DFT results

[DFT-LDA] AgAl2S3I (space group Cm) (remark: doubtful): hole effective mass (harmonic mean over directions) = 1.032 m_0
[DFT-LDA] AuBiO2 (space group P6_3/mmc) (remark: doubtful: the gap is so narrow that the bands may be inverted): hole effective mass (harmonic mean over directions) = 1.438 m_0